DFT results

| compound | symmetry | case | method | remark | energy of substitution [eV] |
|---|---|---|---|---|---|
| Cd₄Hg₂Se₃Te₃ | P3m1 | antimony substituting for mercury (next to 1 Se and 3 Te), 1 out of 6 | r2SCAN meta-GGA | doubtful | 1.7 |
| YAg₂Al₂ intermetallic | Cmme | cadmium substituting for aluminum (5-fold site), 1 out of 12 | r2SCAN meta-GGA | - | 0.7 |
| CrPt₆Ga intermetallic | P4/mmm | tin substituting for gallium, 1 out of 4 | MACE-MPA-0 (machine-learned potential) | - | 0.4 |
| Y₈GeAs₃Te₄ | R-3m | sulfur substituting for tellurium (site 1 of 2), 1 out of 8 | DFT (PBEsol) | - | -0.8 |
| barium iridium oxide Ba₄IrO₆ | R-3c | rubidium substituting for barium (8-fold site), 1 out of 16 | r2SCAN meta-GGA | doubtful: the cells may differ in a second way, such as a distortion that only some of them made, so their differences needn't come from the stated change | 2.6 |
| ZrSn3SSe7 | P1 | N substituting for Se (site 1 of 7), 1 in 14 | HSE06+D3(BJ) | - | 2.0 |
| bismuth rhodium fluoride BiRhF₆ | R-3 | antimony substituting for bismuth, 1 out of 4 | PET-OMat-S (machine-learned potential) | - | 0.6 |
| HfPd₅Al intermetallic | P4/mmm | platinum substituting for palladium (12-fold site), 1 out of 20 | mBEEF | doubtful: it includes the strain energy of another functional's geometry | -0.3 |
| Y2ZrInC | P4/mmm | Cd substituting for In, 1 in 6 | DFT (PBEsol) | - | 0.9 |
| δ′-NbN | P63/mmc | Pt substituting for Nb, 1 in 18 | r2SCAN meta-GGA | - | 5.4 |
| LiSbF₆ | R-3 | mercury substituting for lithium, 1 out of 4 | DFT (PBEsol) | - | 5.6 |
| Sr₃In₇Ga₄ intermetallic | P-1 | mercury substituting for indium (5-fold site), 1 out of 14 | HSE06 hybrid DFT | - | -0.1 |
| YGeS | I4/mmm | silicon substituting for germanium, 1 out of 10 | PET-MAD-S 1.6 (machine-learned potential) | - | 0.2 |
| Nb₂Mn₃Pt intermetallic | R-3m | zinc substituting for platinum, 1 out of 4 | SevenNet-0 (machine-learned potential) | - | 1.0 |
| MgSc₆Ir₅ intermetallic | C2/m | rhodium substituting for iridium (site 1 of 3), 1 out of 10 | r2SCAN meta-GGA | - | 0.3 |
| TiAg₂Al₉ intermetallic | P4/mmm | zinc substituting for silver, 1 out of 8 | PET-OMAD-S (machine-learned potential) | - | -0.1 |
| Sn₃Ge₆Si | Cm | aluminum substituting for germanium (site 2 of 6), 1 out of 18 | HSE06 hybrid DFT | - | 0.3 |
| TiAl2 | Cmmm | Na substituting for Ti, 1 in 12 | r2SCAN meta-GGA | - | 2.6 |
| L10 NbIr | - | lithium substituting for niobium, 1 out of 16 | r2SCAN+rVV10 | - | 1.2 |
| TiNb₅ intermetallic | C2/m | zirconium substituting for titanium, 1 out of 4 | DFT (PBEsol) | - | 0.2 |
| Hf₂Zr₄CN₅ | Pmmm | sulfur substituting for nitrogen (site 1 of 3), 1 out of 20 | BEEF-vdW | doubtful: it includes the strain energy of another functional's geometry | 2.2 |
| indium gallium selenide In₅Ga₃Se₈ | P3m1 | zinc substituting for indium (site 5 of 5), 1 out of 15 | rVV10 | - | 0.4 |
| cobalt nickel boride Co₅NiB₂ | Pmn2₁ | carbon substituting for boron (site 2 of 2), 1 out of 8 | PET-OMat-S (machine-learned potential) | - | 1.2 |
| magnesium nickel iridium oxide MgNi₂IrO₆ | R3 | cobalt substituting for nickel (site 1 of 2), 1 out of 8 | GAM | doubtful: it includes the strain energy of another functional's geometry | 0.0 |